First-principles data

| Crystal | System | Functional | Remark | Thermodynamic transition level ε(+1/0) relative to the 4H-SiC valence band maximum [eV] | Thermodynamic transition level ε(0/-1) relative to the 4H-SiC valence band maximum [eV] |
|---|---|---|---|---|---|
| H at an interstitial site near the interface between (1-100)-oriented 4H-SiC and its SiO2 overlayer | 1.8 Å into the 4H-SiC from interface 2, bonded to 1 Si at charge +1, bonded to 1 Si at charge -1 | HISS | one site in one model; includes a wider rearrangement of the stack; involves a charge that breaks a bond of the interface's own; the defect moves or rebonds away from this site; the same calculation in HSE06 missed its lab check | 1.12 | 2.50 |